Calculated properties

HSE06 ΔSCF on r2SCAN geometries predicts that a gallium substitutional on phosphorus (Ga_{P}) in indium phosphide (InP) (charge +4, atom: Ga with 3 P at 2.70 Å and 6 In at 3.07 to 3.41 Å, part of the defect) (remark: such values missed their lab check, which had only other elements; one k-point can split like atoms by about 0.3 eV) has a Ga 2p XPS chemical shift vs. Ga on the P site (q = -2) of 3.98 eV. DFT-r2SCAN predicts that an O atom (bonded to 2 Ga and 2 Zn; 3.93 Å from the defect) at interstitial H (charge -1; as H on metal; nearest metals Zn at 1.6 Å, Zn at 1.8 Å, Ga at 3.1 Å, Ga at 3.2 Å and Zn at 3.3 Å) in Ga-Zn-O in the amorphous phase (Ga:Zn at. ratio 1:1) (remark: such values missed their lab check; a learned potential made the glass; usually not the lowest form at this charge) has a C_Q(¹⁷O) of 3.31 MHz and a quadrupolar asymmetry of 0.27. DFT-HSE06 predicts that a pair made of a tin substitutional on silicon and a sulfur substitutional on oxygen (Sn_{Si}–S_{O}) in quartz (silica) (P3_221) (charge +3, spin 1/2, about C1 symmetry, nucleus: Si with 4 O at 1.57 to 1.75 Å, 2.95 Å from the atom with the most spin) has an atomic spin population (Voronoi partitioning) of 0.002 electrons and a d contribution to the site's PAW-sphere spin magnetisation of 0.001 electrons. ωB97M-V/SMD//B3LYP-D4 predicts that the aqueous cleavage of the Si-Si bond of SiH(SiH3)F-SiH3 (a cluster model of silicon) by NH2O⁻ (3 further explicit waters, etchant at 1 mol/L, associative path) (remark: this method missed its lab check) has a ΔE‡_elec(gas) contribution to ΔG‡ (25 °C) of 79.0 kJ mol⁻¹, an implicit solvation term in ΔG‡ (25 °C) of -13.1 kJ mol⁻¹, a ZPE part of the Gibbs barrier (25 °C) of -8.7 kJ mol⁻¹, a thermal enthalpy component of the free energy barrier at 25 °C of 1.9 kJ mol⁻¹ and an entropic component of the activation free energy (−TΔS, 25 °C) of -6.2 kJ mol⁻¹. PBEsol on r2SCAN geometries gives an extra Hf atom in amorphous InGaZnO4 (charge +4, Fermi level at mid-gap, mean over cells' lowest sites) (remark: not checked against measurements; a learned potential made the glass) an E_sol (ref. bulk Hf) of -8.47 eV and an incorporation energy relative to an isolated Hf atom of -15.53 eV. LAK on r2SCAN geometries gives an O atom (bonded to 1 Ga and 2 Zn; 2.73 Å from the defect) at an O vacancy holding one H (charge -1; as H on metal; the missing O was bonded to 2 Ga and 1 Zn; nearest metals Ga at 1.8 Å, Ga at 1.9 Å, Ga at 3.1 Å, Ga at 3.1 Å and Zn at 3.3 Å) in Ga-Zn-O in the amorphous phase (Ga:Zn at. ratio 2:1) (remark: such values missed their lab check; a learned potential made the glass; metals trap two of the electrons; the sign means little, as η is near 1) a C_Q(¹⁷O) of -4.43 MHz. vdW-DF2 gives trimethylsilane (3MS) adsorbed on clean aluminum(111) (molecularly adsorbed at 0.91 per nm²) (remark: the same calculation in r2SCAN+rVV10 missed its lab check) an adsorption energy E_ads (negative = exothermic) of -0.33 eV. transition-state theory with Eckart tunneling on ωB97M-V//ωB97X-D3(BJ) predicts that the ligand redistribution HfH3(CH3O)(g) + SiH4(g) → HfH4(g) + SiH3OCH3(g) (remark: not checked against measurements; in ωB97M-V at 300 °C it's limited by the products' separation, so only an upper bound) has a log10 of the high-pressure-limit rate constant (cm³ molecule⁻¹ s⁻¹) at 100 °C of -28.7, a log10 of the high-pressure-limit rate constant (cm³ molecule⁻¹ s⁻¹) at 200 °C of -24.5, a log10 of the high-pressure-limit rate constant (cm³ molecule⁻¹ s⁻¹) at 300 °C of -21.8 and a log10 of the high-pressure-limit rate constant (cm³ molecule⁻¹ s⁻¹) at 400 °C of -19.9. HSEsol gives a pair made of a magnesium substitutional on silicon and an aluminum substitutional on silicon (Mg_{Si}–Al_{Si}) in β-silicon nitride (lowest-energy configuration for each charge state) (remark: not checked against measurements) an Ω_rel at q = 0 of 10.4 Å^3. DFT-HSE06 gives a platinum substitutional on gallium (Pt_{Ga}) in gallium arsenide (GaAs) (charge +1, spin 1, about Cs symmetry, nucleus: As with 1 Pt at 2.43 Å and 3 Ga at 2.46 to 2.50 Å, 2.43 Å from the atom with the most spin, mean of 2 alike) (remark: the ground state is unsure; sensitive to the k-mesh) an eQV_zz/h at the ⁷⁵As nucleus of 55.0 MHz, a η_EFG of 0.22, an atomic spin population (Voronoi partitioning) of 0.195 electrons, a s-projected spin magnetization within the atom's PAW sphere of 0.005 electrons, a p-projected spin magnetization within the atom's PAW sphere of 0.093 electrons and a d contribution to the site's PAW-sphere spin magnetisation of 0.003 electrons. r2SCAN+rVV10 gives the reaction H2 → H* + H* (dissociative adsorption) on bare Cu(110) (1.08 nm² cell) (remark: not checked against measurements) an E_ads before reaction (negative = bound) of -0.17 eV and a reaction energy relative to the separated reactants of -0.62 eV. binary-encounter-Bethe (BEB) theory on G0W0 levels//ωB97X-D3(BJ) gives gaseous PO2I (name: iododioxophosphorus) (remark: not checked against measurements) a total electron impact ionisation cross-section at 100 eV of 9.93 Å², a total electron impact ionisation cross-section at 200 eV of 7.96 Å², a total electron impact ionisation cross-section at 500 eV of 4.71 Å² and a total electron impact ionisation cross-section at 1000 eV of 2.86 Å². r2SCAN on HSE06 geometries gives a copper substitutional on hafnium (Cu_{Hf}) in hafnon (hafnium silicate) (charge -2, spin 1/2, about C2v symmetry, nucleus: Cu with 4 O at 2.06 to 2.11 Å, part of the defect and with the most spin) (remark: transition-metal guests' couplings missed their lab check; the orbital term is left out, and may be large) a ⁶³Cu anisotropic hyperfine constant b (A∥ = a + 2b) of -278 MHz. LAK on r2SCAN geometries gives a Ga atom (bonded to 4 O; 3.34 Å from the defect) at two interstitial H from a split H2 (charge 0; as one H on metal and a hydroxyl; the metals nearest to either H are Zn at 1.7 Å, Zn at 1.7 Å, Zn at 2.3 Å, Ga at 2.4 Å and Ga at 2.6 Å) in InGaZnO4 in a low-density amorphous state at 5.53 g/cm³ (remark: such values missed their lab check; a learned potential made the glass) a C_Q(⁷¹Ga) of 16.7 MHz. r2SCAN+rVV10 predicts that one H2O molecule in As2Se3 (amorphous) (at the transition state in the bottleneck of one simulation cell, centered 2.43 Å from the nearest atom of the unperturbed glass, shortest contact H···Se 2.66 Å) (remark: a learned potential made the glass; a lower path may be missing) has a net Bader charge on the molecule of -0.03 e, a max. bond length (molecule) of 0.975 Å, a maximum displacement magnitude among the glass matrix atoms of 0.69 Å and a host strain energy of 0.33 eV. detailed balance with unit sticking on rev-vdW-DF2 predicts that CH3CCH adsorbed on Al-terminated Ni2Al3(10-11) (remark: this method missed its lab check on binding energies) has a log10 of the rate constant for desorption in s⁻¹ at 200 °C of -10.2, a log10 of the rate constant for desorption in s⁻¹ at 300 °C of -5.4 and a log10 of the rate constant for desorption in s⁻¹ at 400 °C of -2.0. r2SCAN+rVV10 on rev-vdW-DF2 geometries predicts that an ordered monolayer of the phosphonic acid C7H9O3P (R-PO(OH)2 → RPO3H* + ½ H2, R = benzyl) on bare (0001)-oriented ruthenium surface (remark: this kind of calculation missed its lab check) has a packing density with the lowest energy per molecule among 3.17, 3.97 and 4.54 of 3.97 molecules/nm². RPBE on r2SCAN geometries gives Ti-site K in amorphous Ru50Ti50 (average over sites) (remark: not checked against measurements; a learned potential made the glass; only 1 site gave a value) a substitutional energy with respect to bulk potassium and bulk titanium of 5.55 eV. r2SCAN ΔSCF gives an O atom (neighbours Zn at 1.99 Å (which has 4 O), Zn at 2.01 Å (4 O), Zn at 2.05 Å (4 O), In at 2.17 Å (5 O); 2.59 Å from the defect) at an O vacancy (charge +2; the missing O was bonded to 1 In and 3 Zn; nearest metals Zn at 1.9 Å, Zn at 2.3 Å, In at 2.3 Å, Zn at 2.6 Å and Zn at 2.9 Å) in In-Zn-O in the amorphous phase (In:Zn at. ratio 1:2) (remark: not checked against measurements; a learned potential made the glass; without the cell's charged background, about 0.2 eV higher per unit of positive charge) an O 1s core-level binding energy shift relative to the O average in the defect-free film of 0.61 eV. rev-vdW-DF2//r2SCAN+rVV10 gives the ligand transfer F* + HBr → Br* + HF, which hands Br to a top In atom (originally bonded to 6 F) on InF3(01-12) (1.17 nm² cell) (remark: r2SCAN+rVV10 missed its lab check on barriers) an activation energy from the adsorbed state of 0.09 eV, a TS energy relative to separated reactants of -0.23 eV and a transition-state energy relative to the adsorbed products of 0.83 eV. harmonic transition-state theory on RPBE//rev-vdW-DF2 predicts that the reaction Rh(MeCp)(chd)* → Rh(chd)* + (MeCp)* on Rh(111) precovered with 7.6 O per nm² (1.57 nm² cell, chd: 1,3-cyclohexadiene) (remark: the layer has a lower arrangement that the search missed; the search may have missed a lower arrangement of the layer; any barrier to entering the layer is left out; may be too fast, as any rise to the separated fragments isn't counted) has a log10 γ (reaction probability per gas-phase collision with the surface, no blocking by the layer, 300 °C) of -20.9. rev-vdW-DF2 predicts that an adsorbed acac layer on Al/Ru-terminated RuAl(110) (1.77 nm² cell, acac: acetylacetonate) has a Φ at 0.6 adsorbates per nm² of 4.58 eV, a mean Bader partial charge summed over each adsorbate, at 0.6 adsorbates per square nanometer of -1.65 e, a Φ at 1.1 adsorbates per nm² of 4.34 eV, a mean Bader partial charge summed over each adsorbate, at 1.1 adsorbates per square nanometer of -1.66 e, a Φ at 1.7 adsorbates per nm² of 4.13 eV and a mean Bader partial charge summed over each adsorbate, at 1.7 adsorbates per square nanometer of -1.66 e. B2GP-PLYP-D3(BJ)//ωB97X-D3(BJ) gives the gas-phase dissociative electron attachment e⁻ + CrCpF → CrCp⁻ + F (remark: not checked against measurements) a thermochemical threshold at 0 K of 4.74 eV. r2SCAN+rVV10 predicts that Al0.75Sc0.25N with dual cation substitution by Mg (8.33%) and Hf (8.33%) in the layered-hexagonal (h-BN-type) phase, layers held planar (unstressed, disorder represented by a single Al28Sc12Hf4Mg4N48 quasirandom cell) (remark: not checked against measurements) has a cell length a of 3.455 Å and a c lattice parameter of 4.322 Å.